H2O2-mediated oxidation of the Si–Si bond of Si(GeH3)(SiH3)(OH)-SiH3 (a molecular model of SiGe) in water, multistep oxidation in 1 M etchant with 3 extra explicit solvent waters | PBE0-D3(BJ)/SMD//B3LYP-D4 (remark: this method missed its lab check; the change with temperature is unreliable) | log10 of the Eyring rate per bond in s⁻¹ (80 °C, 1 mol/L of etchant) -2.3
aqueous cleavage of the Si-N bond of Si(NHSiH3)2F-NHSiH3 (a cluster model of silicon nitride) by NH2OH (by its O), microsolvated by 3 extra waters, 1 mol/L etchant, associative route | PBE0-D3(BJ)/SMD//B3LYP-D4 (remark: this method missed its lab check; the change with temperature is unreliable; ωB97M-V's Si-N barriers are far below those from measured etch rates) | log10 of the Eyring rate per bond in s⁻¹ (80 °C, 1 mol/L of etchant) 1.6
Si-O bond breaking by NH2O⁻(aq) in SiO2 modeled as a Si(OH)F2-OSiH3 cluster, microsolvated by 3 extra waters, 1 mol/L etchant, associative route | DLPNO-CCSD(T)/CBS//B3LYP-D4 plus ωB97M-V/SMD solvation (remark: this method missed its lab check; the change with temperature is unreliable) | log10 of the Eyring rate per bond in s⁻¹ (80 °C, 1 mol/L of etchant) 1.3
the aqueous cleavage of the Si-Si bond of SiH(OH)-SiH2 in the ring SiH(OH)(SiH2)4 (a cluster model of amorphous silicon) by F⁻, 3 further explicit waters, etchant at 1 mol/L, associative path | LC-ωPBE-D3(BJ)/SMD//B3LYP-D4 (remark: this method missed its lab check; the change with temperature is unreliable) | log10 of the Eyring rate per bond in s⁻¹ (80 °C, 1 mol/L of etchant) 2.0
aqueous-phase rupture of the Si–Ge linkage in Si(GeH3)(OH)2-GeH3, a cluster mimicking SiGe, by OH⁻ in the presence of N(CH3)4⁺, extra explicit H2O: 3, etchant: 1 mol/L, preassociated, mechanism: associative | r2SCAN-D4/SMD//B3LYP-D4 (remark: this method missed its lab check; the change with temperature is unreliable; ωB97M-V's barriers for Ge and SiGe are far above those from measured etch rates) | log10 of the Eyring rate per bond in s⁻¹ (80 °C, 1 mol/L of preassociated etchant) 4.8
the aqueous cleavage of the P-O bond of [PH(O)(OH)-OPH(O)2]⁻ by water, 3 further explicit waters, in pure water, direct path with no adduct | r2SCAN-D4/SMD//B3LYP-D4 (remark: this method missed its lab check; the change with temperature is unreliable) | log10 of the Eyring rate per bond in s⁻¹ (80 °C, in pure water) -1.7 | log10 of the Eyring rate per bond in s⁻¹ (160 °C, in pure water) 0.6
aqueous-phase reaction of HF plus H3O⁺ with the zirconium silicate model cluster Zr(OH)3–OSi(OH)3 that breaks the Zr–O bond, pathway with the new ligand coordinating to the metal first, 3 additional explicit waters, preformed etchant complex at 1 mol/L | PBE0-D3(BJ)/SMD//B3LYP-D4 (remark: this method missed its lab check; the change with temperature is unreliable; the metal has fewer neighbors than in many solids, so may react far more easily than its film; the metal may hold too few waters; ωB97M-V's barriers on metals are below measured ones; forms with a further bridge, which can be much lower, were left out) | log10 of the Eyring rate per bond in s⁻¹ (80 °C, 1 mol/L of preassociated etchant) 4.2
B–O bond scission by F⁻(aq) in the BF2–OSi(OH)3 cluster model of borosilicate glass, microsolvated by 3 extra waters, 1 mol/L etchant, associative route | r2SCAN-D4/SMD//B3LYP-D4 (remark: this method missed its lab check; the change with temperature is unreliable; a lower path may exist) | log10 of the Eyring rate per bond in s⁻¹ (80 °C, 1 mol/L of etchant) -6.5
Si-N bond breaking by H2O in the water-solvated Si(NH2)3-NHSi(CH3)3 cluster model of SiCN, model with 3 extra explicit waters, reacting associatively in pure water | ωB97M-V/C-PCM//B3LYP-D4 (remark: this method missed its lab check; the change with temperature is unreliable; ωB97M-V's Si-N barriers are far below those from measured etch rates) | log10 of the Eyring rate per bond in s⁻¹ (80 °C, in pure water) -1.4 | log10 of the Eyring rate per bond in s⁻¹ (160 °C, in pure water) -0.4
the aqueous cleavage of the In-O bond of In(OH)2(H2O)-OZn(OH)(H2O)2 (a cluster model of an oxide of In, Ga, Zn or Sn, such as IGZO or ITO) by H3PO4, 3 further explicit waters, etchant at 1 mol/L, a path on which the metal first binds the new group | PBE0-D3(BJ)/SMD//B3LYP-D4 (remark: this method missed its lab check; the change with temperature is unreliable; the metal has fewer neighbors than in many solids, so may react far more easily than its film; the metal may hold too few waters; ωB97M-V's barriers on metals are below measured ones; forms with a further bridge, which can be much lower, were left out) | log10 of the Eyring rate per bond in s⁻¹ (80 °C, 1 mol/L of etchant) 9.2 | log10 of the Eyring rate per bond in s⁻¹ (160 °C, 1 mol/L of etchant) 9.9
GeH(GeH3)2–H + HF reaction in water (Ge–H cleavage, germanium cluster model), 3 additional explicit water molecules, 1 M etchant, direct pathway without adduct formation | ωB97M-V/C-PCM//B3LYP-D4 (remark: this method missed its lab check; the change with temperature is unreliable; ωB97M-V's barriers for Ge and SiGe are far above those from measured etch rates) | log10 of the Eyring rate per bond in s⁻¹ (80 °C, 1 mol/L of etchant) -11.4
the aqueous cleavage of the Si-Si bond of Si(OH)3-SiH3 (a cluster model of silicon) by OH⁻, 4 further explicit waters, etchant at 1 mol/L, associative path | ωB97M-V/C-PCM//B3LYP-D4 (remark: this method missed its lab check; the change with temperature is unreliable) | log10 of the Eyring rate per bond in s⁻¹ (80 °C, 1 mol/L of etchant) 4.7
the aqueous cleavage of the Si-C bond of Si(OH)F2-CH3 (a cluster model of a low-k organosilicate) by HF, 3 further explicit waters, etchant at 1 mol/L, associative path | PBE0-D3(BJ)/SMD//B3LYP-D4 (remark: this method missed its lab check; the change with temperature is unreliable) | log10 of the Eyring rate per bond in s⁻¹ (80 °C, 1 mol/L of etchant) -10.1
the aqueous oxidation of the Si-Si bond of SiH(OH)-SiH2 in the ring SiH(OH)(SiH2)4 (a cluster model of amorphous silicon) by peracetic acid, 3 further explicit waters, etchant at 1 mol/L, multistep oxidation | PBE0-D3(BJ)/SMD//B3LYP-D4 (remark: this method missed its lab check; the change with temperature is unreliable) | log10 of the Eyring rate per bond in s⁻¹ (80 °C, 1 mol/L of etchant) -0.2
bond-cleaving attack of HF, accompanied by HCl, on the Si–N bond of the Si3N4 cluster model Si(NH2)3-NH2 in water, extra explicit H2O: 3, etchant: 1 mol/L, preassociated, mechanism: associative | PBE0-D3(BJ)/SMD//B3LYP-D4 (remark: this method missed its lab check; the change with temperature is unreliable; ωB97M-V's Si-N barriers are far below those from measured etch rates) | log10 of the Eyring rate per bond in s⁻¹ (80 °C, 1 mol/L of preassociated etchant) 7.1
aqueous cleavage of the Si-C bond of Si(OH)3-CH2Cl (a cluster model of a low-k film, as made or after a plasma) by F⁻, microsolvated by 3 extra waters, 1 mol/L etchant, associative route | ωB97M-V/C-PCM//B3LYP-D4 (remark: this method missed its lab check; the change with temperature is unreliable) | log10 of the Eyring rate per bond in s⁻¹ (80 °C, 1 mol/L of etchant) -5.5
aqueous cleavage of the Si-O bond of Si(CH2SiH3)(OH)2-OSiH3 (a cluster model of a low-k film or a silane's monolayer) by HF, microsolvated by 3 extra waters, 1 mol/L etchant, associative route | PBE0-D3(BJ)/SMD//B3LYP-D4 (remark: this method missed its lab check; the change with temperature is unreliable) | log10 of the Eyring rate per bond in s⁻¹ (80 °C, 1 mol/L of etchant) 2.0
Ga–Sb bond cleavage in Ga(OH)2(H2O)-SbH2 (a cluster model of GaSb) by HBr in aqueous solution, 3 additional explicit water molecules, 1 M preassociated etchant, direct pathway without adduct formation | LC-ωPBE-D3(BJ)/SMD//B3LYP-D4 (remark: this method missed its lab check; the change with temperature is unreliable; a lower path may exist; the metal has fewer neighbors than in many solids, so may react far more easily than its film; the metal may hold too few waters; ωB97M-V's barriers on metals are below measured ones) | log10 of the Eyring rate per bond in s⁻¹ (80 °C, 1 mol/L of preassociated etchant) 1.6
Ti(OH)3-NHTi(OH)3 + H3PO4 reaction in water (Ti–N cleavage, cluster model of an oxidized Ti nitride surface), 3 added explicit waters, c(etchant) = 1 mol/L, via initial addition of the new group to the metal | LC-ωPBE-D3(BJ)/SMD//B3LYP-D4 (remark: this method missed its lab check; the change with temperature is unreliable; the metal has fewer neighbors than in many solids, so may react far more easily than its film; the metal may hold too few waters; ωB97M-V's barriers on metals are below measured ones; forms with a further bridge, which can be much lower, were left out) | log10 of the Eyring rate per bond in s⁻¹ (80 °C, 1 mol/L of etchant) 6.5 | log10 of the Eyring rate per bond in s⁻¹ (160 °C, 1 mol/L of etchant) 7.7
aqueous cleavage of the Si-O bond of Si(CH3)3-OSi(OH)3 (a cluster model of a silylated oxide or low-k film) by HF with H3PO4, 3 additional explicit water molecules, 1 M preassociated etchant, direct pathway without adduct formation | ωB97M-V/C-PCM//B3LYP-D4 (remark: this method missed its lab check; the change with temperature is unreliable) | log10 of the Eyring rate per bond in s⁻¹ (80 °C, 1 mol/L of preassociated etchant) -4.0 | log10 of the Eyring rate per bond in s⁻¹ (160 °C, 1 mol/L of preassociated etchant) -2.8
aqueous-phase rupture of the Si–O linkage in Si(OH)2F-OSiH3, a cluster mimicking SiO2, by OH⁻ in the presence of N(CH3)4⁺, extra explicit H2O: 3, etchant: 1 mol/L, preassociated, mechanism: associative | LC-ωPBE-D3(BJ)/SMD//B3LYP-D4 (remark: this method missed its lab check; the change with temperature is unreliable) | log10 of the Eyring rate per bond in s⁻¹ (80 °C, 1 mol/L of preassociated etchant) 4.7
aqueous-phase rupture of the Ta–O linkage in TaO(OH)2-OTaO(OH)2, a cluster mimicking Ta2O5, by HF2⁻ in the presence of NH4⁺, pathway with the new ligand coordinating to the metal first, 3 additional explicit waters, preformed etchant complex at 1 mol/L | LC-ωPBE-D3(BJ)/SMD//B3LYP-D4 (remark: this method missed its lab check; the change with temperature is unreliable; rough, as its top isn't a saddle; the metal has fewer neighbors than in many solids, so may react far more easily than its film; the metal may hold too few waters; ωB97M-V's barriers on metals are below measured ones; forms with a further bridge, which can be much lower, were left out) | log10 of the Eyring rate per bond in s⁻¹ (80 °C, 1 mol/L of preassociated etchant) 2.5
Ga-As bond breaking by H2O in the water-solvated Ga(OH)2(H2O)-AsH2 cluster model of GaAs, extra explicit H2O: 2, medium: pure water, reaction: hydrolysis | PBE0-D3(BJ)/SMD//B3LYP-D4 (remark: this method missed its lab check; the change with temperature is unreliable; the metal has fewer neighbors than in many solids, so may react far more easily than its film; the metal may hold too few waters; ωB97M-V's barriers on metals are below measured ones) | log10 of the Eyring rate per bond in s⁻¹ (80 °C, in pure water) 2.4 | log10 of the Eyring rate per bond in s⁻¹ (160 °C, in pure water) 2.5
fluorinated SiO2 Si-F scission by H2O with NH3 as the assisting species (Si(OSiH3)3-F cluster, aq.), microsolvated by 3 extra waters, 1 mol/L etchant, associative route | LC-ωPBE-D3(BJ)/SMD//B3LYP-D4 (remark: this method missed its lab check; the change with temperature is unreliable) | log10 of the Eyring rate per bond in s⁻¹ (80 °C, 1 mol/L of etchant) 3.6
the aqueous cleavage of the Si-O bond of Si(OSi(OH)3)F2-OSi(OH)3 (a cluster model of SiO2) by OH⁻, 3 further explicit waters, etchant at 1 mol/L, associative path | ωB97M-V/C-PCM//B3LYP-D4 (remark: this method missed its lab check; the change with temperature is unreliable) | log10 of the Eyring rate per bond in s⁻¹ (80 °C, 1 mol/L of etchant) 5.8
peracetic acid oxidation of the Ge–Ge bond of the Ge model cluster GeH(GeH3)F–GeH3 in water, multistep oxidation in 1 M etchant with 3 extra explicit solvent waters | PBE0-D3(BJ)/SMD//B3LYP-D4 (remark: this method missed its lab check; the change with temperature is unreliable; ωB97M-V's barriers for Ge and SiGe are far above those from measured etch rates) | log10 of the Eyring rate per bond in s⁻¹ (80 °C, 1 mol/L of etchant) -4.4
aqueous cleavage of the Si-O bond of Si(OH)3-OH by HF with acetic acid, extra explicit H2O: 3, etchant: 1 mol/L, preassociated, mechanism: associative | r2SCAN-D4/SMD//B3LYP-D4 (remark: this method missed its lab check; the change with temperature is unreliable) | log10 of the Eyring rate per bond in s⁻¹ (80 °C, 1 mol/L of preassociated etchant) 5.5
aqueous oxidation of the Si-H bond of Si(SiH3)(PH2)(OH)-H (a cluster model of silicon with phosphorus) by H2O2, multistep oxidation in 1 M etchant with 3 extra explicit solvent waters | ωB97M-V/C-PCM//B3LYP-D4 (remark: this method missed its lab check; the change with temperature is unreliable) | log10 of the Eyring rate per bond in s⁻¹ (80 °C, 1 mol/L of etchant) -7.4
aqueous-phase oxidation by the HO2⁻ anion of the Si–H bond in SiGe modeled as a SiH(GeH3)F–H cluster, multistep oxidation in 1 M etchant with 3 extra explicit solvent waters | LC-ωPBE-D3(BJ)/SMD//B3LYP-D4 (remark: this method missed its lab check; the change with temperature is unreliable) | log10 of the Eyring rate per bond in s⁻¹ (80 °C, 1 mol/L of etchant) -0.8
cleavage of the Si–O bond in the Zr silicate model cluster Si(OH)3-OZr(OH)3 by aqueous HF in the presence of H3O⁺, extra explicit H2O: 3, etchant: 1 mol/L, preassociated, mechanism: associative | PBE0-D3(BJ)/SMD//B3LYP-D4 (remark: this method missed its lab check; the change with temperature is unreliable; the metal has fewer neighbors than in many solids, so may react far more easily than its film; the metal may hold too few waters; forms with a further bridge, which can be much lower, were left out) | log10 of the Eyring rate per bond in s⁻¹ (80 °C, 1 mol/L of preassociated etchant) 5.4
aqueous-phase oxidation by the HO2⁻ anion of the Si–H bond in SiGe modeled as a Si(GeH3)3–H cluster, multistep oxidation in 1 M etchant with 3 extra explicit solvent waters | LC-ωPBE-D3(BJ)/SMD//B3LYP-D4 (remark: this method missed its lab check; the change with temperature is unreliable) | log10 of the Eyring rate per bond in s⁻¹ (80 °C, 1 mol/L of etchant) -6.4
F⁻-induced Ge-Ge bond breaking in GeF3-GeH3 (a germanium cluster model) in water, microsolvated by 3 extra waters, 1 mol/L etchant, associative route | PBE0-D3(BJ)/SMD//B3LYP-D4 (remark: this method missed its lab check; the change with temperature is unreliable; ωB97M-V's barriers for Ge and SiGe are far above those from measured etch rates) | log10 of the Eyring rate per bond in s⁻¹ (80 °C, 1 mol/L of etchant) -9.0